DFT results

(11$\bar{2}$0)-oriented BeZn$_{2}$SeTe$_{2}$ surface [No. 156], 4.1 Å thin film by r²SCAN => specific surface energy 0.27 J/m2
(110)-oriented LiTaIrAl surface [No. 216], 15.1 Å thin film by r2SCAN+SOC (remark: doubtful: it includes the strain energy of another functional's geometry) => specific surface energy 2.47 J/m2
(010)-oriented Ca$_{2}$MgO$_{3}$ surface [No. 71], 11.6 Å thin film by rigid-ion Morse (force field) => specific surface energy 0.80 J/m2
(0001)-oriented MgPd$_{4}$Sn$_{2}$ surface [No. 166], 14.5 Å thin film by GGA-PBEsol => specific surface energy 0.78 J/m2
CsAsH [C2/m], (010) surface, 8.5 Å film by HSE => specific surface energy 0.36 J/m2
CoCu6 [R-3m], (10-11) surface, 10.8 Å film by PET-OMat-S (machine-learned potential) => specific surface energy 1.69 J/m2
(010)-oriented Ge$_{2}$Si$_{5}$C surface [No. 8], 7.3 Å thin film by r2SCAN+D3(BJ)+SOC (remark: doubtful: it includes the strain energy of another functional's geometry) => specific surface energy 1.17 J/m2
(110)-oriented MgScRhZn surface [No. 216], 4.5 Å thin film by MACE-MPA-0 (machine-learned potential) => specific surface energy 0.98 J/m2
In2Ga3P4As [Cm], (010) surface, 8.0 Å film by r²SCAN => specific surface energy 0.72 J/m2
(010)-oriented Mg$_{3}$IrCu surface [No. 63], 16.4 Å thin film by r²SCAN => specific surface energy 0.58 J/m2
(100)-oriented V$_{3}$C surface [No. 59], 4.1 Å thin film by HSE (remark: doubtful: it includes the strain energy of another functional's geometry) => specific surface energy 2.56 J/m2
(100)-oriented Ni$_{5}$Ge surface [No. 65], 5.3 Å thin film by HSE (remark: doubtful: it includes the strain energy of another functional's geometry) => specific surface energy 1.68 J/m2
(11$\bar{2}$0)-oriented SrNiCu$_{2}$ surface [No. 166], 4.1 Å thin film by r²SCAN => specific surface energy 1.19 J/m2
(010)-oriented Ca$_{3}$Ir$_{2}$Ge$_{4}$ surface [No. 12], 8.6 Å thin film by optB88-vdW (remark: doubtful: it includes the strain energy of another functional's geometry) => specific surface energy 1.05 J/m2
SnSe3 [P21/m], (100) surface, 11.1 Å film by HSEsol (remark: doubtful: it includes the strain energy of another functional's geometry) => specific surface energy 0.13 J/m2
Zn6S5Te [C2], (100) surface, 17.4 Å film by Stillinger-Weber (force field) => specific surface energy 1.11 J/m2
HfZr2TiN4 [C2/m], (010) surface, 6.3 Å film by AM05 (remark: doubtful: it includes the strain energy of another functional's geometry) => specific surface energy 2.99 J/m2
LaCoC [P21/c], (010) surface, 9.4 Å film by LDA => specific surface energy 1.63 J/m2
(001)-oriented Fe$_{2}$Rh$_{2}$Pt$_{5}$ surface [No. 69], 11.5 Å thin film by PET-OMat-S (machine-learned potential) => specific surface energy 2.15 J/m2
(100)-oriented BaAg$_{5}$Zn$_{2}$ surface [No. 71], 10.4 Å thin film by BLYP (remark: doubtful: it includes the strain energy of another functional's geometry) => specific surface energy 0.48 J/m2
In2TeMoO8 [Cmmm], (010) surface, 6.9 Å film by r²SCAN => specific surface energy 0.32 J/m2
(10$\bar{1}$0)-oriented AuZn$_{5}$ surface [No. 189], 8.2 Å thin film by vdW-DF2 (remark: doubtful: it includes the strain energy of another functional's geometry) => specific surface energy 0.40 J/m2
(11$\bar{2}$0)-oriented MgCuAs surface [No. 156], 4.1 Å thin film by GGA-PBEsol => specific surface energy 0.85 J/m2
(100)-oriented In$_{2}$GaPSb$_{2}$ surface [No. 119], 10.9 Å thin film by r²SCAN => specific surface energy 0.52 J/m2